{"formula": "monoclinic Ba2Cu3AgO4", "sg": "C2/m, monoclinic", "xc": "MACE-MPA-0 (machine-learned potential)", "volume [Å³ per atom]": 17.6}
{"formula": "orthorhombic CoNi2RuCu3", "sg": "Imm2, orthorhombic", "xc": "r2SCAN", "volume [Å³ per atom]": 11.5}
{"formula": "monoclinic Ti2Te5Se", "sg": "Pm, monoclinic", "xc": "r²SCAN+D3(BJ)", "volume [Å³ per atom]": 26.0}
{"formula": "monoclinic Ag2In2GeO6", "sg": "C2/m, monoclinic", "xc": "HSE06", "volume [Å³ per atom]": 14.7}